Ho2CN2O2 [P-3m1, trigonal], external pressure of 20 GPa
functional: r2SCAN
computed energy gap: 2.41 eV

YCo2Sb2 [I4/mmm]
functional: PBEsol+DMFT
largest local d moment surviving at long times in the paramagnet: 0.447 μB
largest instantaneous d-shell moment m_inst: 1.376 μB
quasiparticle mass enhancement 1/Z: 1.840

Ta4RhSn [I422, tetragonal]
functional: MACE-MPA-0 (machine-learned potential)
remark: without LO-TO splitting
top zone-centre optical mode: 284 1/cm

Ta3V2Al6 [Cmmm, orthorhombic]
functional: PET-OMAD-S (machine-learned potential)
E_f: -0.14 eV per atom